First-principles data

* Si(100)-(2×1), with one OH and one H on each dimer, and every OH on the same side of the row, band of the symmetric C-H stretch of CH2 bonded to C and N (the lower in wavenumber of 2 such; one mode per cell) at the reacting site after the step O-H* + Hf(NEtMe)4 → O-Hf(NEtMe)3* + HNEtMe, 1.2 nm² cell: r2SCAN+rVV10 (remark: not checked against measurements; this method's intensities are noisy on Si and Ge, and weak ones by twofold or more; the product may have lower forms) IR band intensity per simulation cell (electric field along the surface normal) 8.1 km/mol
* SiO$_{2}$(101) (α-cristobalite, 4.9 single silanols/nm²), band of the antisymmetric C-H stretch of CH3 bonded to O (4 modes per cell) at the reacting site after the step O-H* + SiPh(OMe)3 → O-SiPh(OMe)2* + MeOH, 1.6 nm² cell: r2SCAN+rVV10 (remark: not checked against measurements; the product may have lower forms) IR band intensity per simulation cell (electric field along the surface normal) 16 km/mol
* amorphous Si$_{3}$N$_{4}$ at surface coverages of 4.3 nm⁻² for NH$_{2}$ and 4.3 nm⁻² for NH, band of the bend of NH bonded to two Si (the highest in wavenumber of 3 such; one mode per cell), 1.2 nm² cell: GGA-PBEsol (remark: not checked against measurements; one small patch, and a learned potential made the glass; rough, from few k-points) IR band intensity per simulation cell (sum over both field directions parallel to the surface) 340 km/mol